First-principles data

Crystal; Case; Method; Remark; Result
aqueous cleavage of the Si-Si bond of Si(BH3⁻)(SiH3)(OH)-SiH3 (a cluster model of silicon with boron) by HF; 3 further explicit waters, etchant at 1 mol/L, an alternative to the lowest path found, associative path; LC-ωPBE-D3(BJ)/SMD//B3LYP-D4; this method missed its lab check; activation free energy at 25 °C (largest rise from the reactants or any earlier minimum) 116.6 kJ/mol
reaction of aqueous HF with Ge(SiH3)(OH)2-H (a cluster model of SiGe) that breaks the Ge-H bond; 3 further explicit waters, etchant at 1 mol/L, direct path with no adduct; DLPNO-CCSD(T)/CBS//B3LYP-D4 plus ωB97M-V/SMD solvation; "this method missed its lab check; a lower path may exist; ωB97M-V's barriers for Ge and SiGe are far above those from measured etch rates"; "activation free energy at 25 °C (largest rise from the reactants or any earlier minimum) 132.7 kJ/mol; log10 of the per-bond transition state theory rate in s⁻¹ at 25 °C in 1 M etchant -10.4"
aqueous SiF3-OSi(OH)F2 + HF2⁻ reaction (Si–O cleavage, SiO2 cluster model); 3 further explicit waters, etchant at 1 mol/L, an alternative to the lowest path found, associative path; PBE0-D3(BJ)/SMD//B3LYP-D4; "this method missed its lab check; rough, as a constrained structure stands in for a saddle"; activation free energy at 25 °C (largest rise from the reactants or any earlier minimum) 37.2 kJ/mol
aqueous cleavage of the Si-O bond of Si(OH)-O at a corner of the prism Si6O9, on the edge between its two triangles, whose other corners bear H (a cluster model of SiO2) by water (helped by H3PO4); 3 further explicit waters, etchant at 1 mol/L, associative path; PBE0-D3(BJ)/SMD//B3LYP-D4; this method missed its lab check; "activation free energy at 25 °C (largest rise from the reactants or any earlier minimum) 95.2 kJ/mol; log10 of the per-bond transition state theory rate in s⁻¹ at 25 °C in 1 M etchant -3.9"
aqueous oxidation of the Si-H bond of Si(OSiH3)(SiH3)2-H (a cluster model of silicon's native oxide) by H2O2; 3 further explicit waters, etchant at 1 mol/L, multistep oxidation; r2SCAN-D4/SMD//B3LYP-D4; this method missed its lab check; "activation free energy at 25 °C (largest rise from the reactants or any earlier minimum) 75.2 kJ/mol; log10 of the per-bond transition state theory rate in s⁻¹ at 25 °C in 1 M etchant -0.4"
the aqueous cleavage of the In-O bond of In(OH)2(H2O)-OIn(OH)2(H2O) (a cluster model of In2O3) by HF with H3O⁺; 3 further explicit waters, etchant at 1 mol/L, its parts already together, a path on which the metal first binds the new group; r2SCAN-D4/SMD//B3LYP-D4; "this method missed its lab check; the metal has fewer neighbors than in many solids, so may react far more easily than its film; the metal may hold too few waters; ωB97M-V's barriers on metals are below measured ones; forms with a further bridge, which can be much lower, were left out"; "activation free energy at 25 °C (largest rise from the reactants or any earlier minimum) 62.7 kJ/mol; log10 of the reaction rate per bond in 1/s from the Eyring equation at 25 °C with the preassociated etchant complex at 1 M 1.8"
the aqueous cleavage of the Si-F bond of SiH2(SiH3)-F (a cluster model of silicon after a halogen's etch) by water; 3 further explicit waters, in pure water, associative path; ωB97M-V/C-PCM//B3LYP-D4; this method missed its lab check; "activation free energy at 25 °C (largest rise from the reactants or any earlier minimum) 75.9 kJ/mol; common logarithm of the transition-state theory (TST) rate per bond per second in pure water at 25 °C -0.5"
Si–N bond cleavage in Si(NH2)3-NH2 (a silicon nitride cluster model) by HF2⁻ with NH4⁺ in aqueous solution; 3 further explicit waters, etchant at 1 mol/L, its parts already together, an alternative to the lowest path found, associative path; ωB97M-V/SMD//B3LYP-D4; "this method missed its lab check; ωB97M-V's Si-N barriers are far below those from measured etch rates"; activation free energy at 25 °C (largest rise from the reactants or any earlier minimum) 30.3 kJ/mol
the aqueous cleavage of the Zr-O bond of Zr(OH)3-OZr(OH)3 (a cluster model of ZrO2) by H3PO4; 3 further explicit waters, etchant at 1 mol/L, a path on which the metal first binds the new group; r2SCAN-D4/SMD//B3LYP-D4; "this method missed its lab check; the metal has fewer neighbors than in many solids, so may react far more easily than its film; the metal may hold too few waters; ωB97M-V's barriers on metals are below measured ones; forms with a further bridge, which can be much lower, were left out"; "activation free energy at 25 °C (largest rise from the reactants or any earlier minimum) 61.9 kJ/mol; log10 of the per-bond transition state theory rate in s⁻¹ at 25 °C in 1 M etchant 2.0"
the aqueous cleavage of the Si-N bond of Si(NH2)F2-N(SiH3)2 (a cluster model of silicon nitride) by H3PO4; 3 further explicit waters, etchant at 1 mol/L, an alternative to the lowest path found, associative path; LC-ωPBE-D3(BJ)/SMD//B3LYP-D4; "this method missed its lab check; ωB97M-V's Si-N barriers are far below those from measured etch rates"; activation free energy at 25 °C (largest rise from the reactants or any earlier minimum) 51.3 kJ/mol
Si–N bond-breaking reaction between OH⁻ and a cluster mimicking silicon nitride (Si(NHSiH3)2(NH2)-NH2) under aqueous conditions; 3 further explicit waters, etchant at 1 mol/L, associative path; r2SCAN-D4/SMD//B3LYP-D4; "this method missed its lab check; ωB97M-V's Si-N barriers are far below those from measured etch rates"; "activation free energy at 25 °C (largest rise from the reactants or any earlier minimum) 56.6 kJ/mol; log10 of the per-bond transition state theory rate in s⁻¹ at 25 °C in 1 M etchant 2.9"
hydrolysis of the Ge–Te bond in the GeTe cluster model GeH2(OH)-TeGeH3 by H2O in aqueous solution; 3 further explicit waters, in pure water, direct path with no adduct; r2SCAN-D4/SMD//B3LYP-D4; this method missed its lab check; "activation free energy at 25 °C (largest rise from the reactants or any earlier minimum) 55.9 kJ/mol; common logarithm of the transition-state theory (TST) rate per bond per second in pure water at 25 °C 3.0"
the aqueous cleavage of the Si-O bond of SiF3-OB(OH)2 (a cluster model of borosilicate glass) by water (helped by H3PO4); 3 further explicit waters, etchant at 1 mol/L, associative path; LC-ωPBE-D3(BJ)/SMD//B3LYP-D4; this method missed its lab check; "activation free energy at 25 °C (largest rise from the reactants or any earlier minimum) 44.8 kJ/mol; log10 of the per-bond transition state theory rate in s⁻¹ at 25 °C in 1 M etchant 4.9"
H3O⁺-mediated Ge–Te bond hydrolysis in GeH2(OH)–TeGeH3 (GeTe cluster model) in aqueous solution; 3 further explicit waters, etchant at 1 mol/L, an alternative to the lowest path found, associative path; ωB97M-V/SMD//B3LYP-D4; "this method missed its lab check; probably too high, as the hydronium must stay beside the bond"; activation free energy at 25 °C (largest rise from the reactants or any earlier minimum) 106.5 kJ/mol
the aqueous oxidation of the Ga-As bond of Ga(OH)2(H2O)-AsH2 (a cluster model of GaAs) by H2O2; 1 further explicit water, etchant at 1 mol/L, an alternative to the lowest path found, multistep oxidation; PBE0-D3(BJ)/SMD//B3LYP-D4; "this method missed its lab check; rough, as a constrained structure stands in for a saddle; the metal has fewer neighbors than in many solids, so may react far more easily than its film; the metal may hold too few waters; ωB97M-V's barriers on metals are below measured ones"; activation free energy at 25 °C (largest rise from the reactants or any earlier minimum) 90.6 kJ/mol
Si-H cleavage by HF2⁻(aq) in Si(OH)2F-H; 3 further explicit waters, etchant at 1 mol/L, associative path; ωB97M-V/SMD//B3LYP-D4; this method missed its lab check; "activation free energy at 25 °C (largest rise from the reactants or any earlier minimum) 54.2 kJ/mol; log10 of the per-bond transition state theory rate in s⁻¹ at 25 °C in 1 M etchant 3.3; per-bond log_10(k_TST/L mol⁻¹ s⁻¹) at 25 °C in the dilute limit 3.3"